Within RPBE//rev-vdW-DF2, the elementary step *CH + *O → *C + *OH over Rh(111) is found to have an activation energy relative to the separately adsorbed reactants of 1.89 eV.
the reaction CH3CH* → CH3C* + H* on Ru(0001) was studied in rev-vdW-DF2 (remark: this method missed its lab check), where its reaction barrier measured from the adsorbed reactant equals 0.01 eV.
the gas-phase dissociation SnHMe3⁺ → SnHMe2 + CH3⁺ was studied in ωB97M-V//ωB97X-D3(BJ) (remark: not checked against measurements), where its ΔE_diss(0 K) equals 3.83 eV.
Within detailed balance with unit sticking on RPBE//rev-vdW-DF2, adsorbed HCN on Si–Ti-terminated C54-TiSi2(131) (lattice constants ordered a < b < c) (remark: the same calculation in rev-vdW-DF2 missed its lab check on binding energies; the surface itself rearranges) is found to have a log10 of the desorption rate constant in s⁻¹ at 200 °C of 3.7, a log10 of the desorption rate constant in s⁻¹ at 300 °C of 6.0 and a log10 of the desorption rate constant in s⁻¹ at 400 °C of 7.6.
a free-standing (101) film of 6 cation layers cut from rutile (P42/mnm) TiO2 (2×1 cell, with 1 H2O taken up on each face per 50 Å² cell) was studied in one-shot HSE06 on r²SCAN+rVV10 orbitals and geometries (remark: not checked against measurements; sensitive to the arrangement of H; one-shot gaps come out too wide in this compound; the k-mesh can miss a band edge), where its average electron affinity (EA) of the top and bottom surfaces equals 3.19 eV and its theoretical energy gap (counting any surface states) equals 4.0 eV.
the aqueous cleavage of the Si-Si bond of SiF-Si under the dimer of a nine-atom cage cut from Si(100) and capped with H (a cluster model of silicon) by F⁻ (3 further explicit waters, etchant at 1 mol/L, associative path) was studied in ωB97M-V/SMD//B3LYP-D4 (remark: this method missed its lab check), where its ΔG of the reactant complex vs. separated reactants (25 °C) equals 27.6 kJ mol⁻¹, its Gibbs free energy of the first intermediate (adduct) relative to the separated reactants at 25 °C equals 17.6 kJ mol⁻¹, its G(INT2) − G(separated reactants) at 25 °C (bond broken, new group on the center) equals 49.2 kJ mol⁻¹, its INT3 free energy at 25 °C referenced to infinitely separated reactants (after bond scission, with a new group on the reaction center) equals 56.8 kJ mol⁻¹, its G(TS4) − G(separated reactants) for H transfer at 25 °C equals 56.8 kJ mol⁻¹ and its G(product complex) − G(separated reactants) at 25 °C equals -90.3 kJ mol⁻¹.
Within CCSD(T)//ωB97X-D3(BJ), Cl-atom loss on electron ionization of gaseous TaCl2(NH2) (products: TaCl(NH2)⁺ + Cl + 2 e⁻) (remark: not checked against measurements; a ground state's spin is unsure) is found to have an E_th (thermochemical, 0 K) of 12.05 eV.
Within harmonic transition-state theory on r²SCAN+rVV10//rev-vdW-DF2, CNH2* dissociation to CNH* + H* at the (111) surface of copper (remark: the same calculation in rev-vdW-DF2 missed its lab check on barriers) is found to have a lg(k_fwd/s⁻¹) at 200 °C of -0.7, a lg(k_fwd/s⁻¹) at 300 °C of 1.7, a lg(k_fwd/s⁻¹) at 400 °C of 3.4 and a log10 of the reverse reaction rate per site in s⁻¹ at unit coverages and 300 °C of -0.6.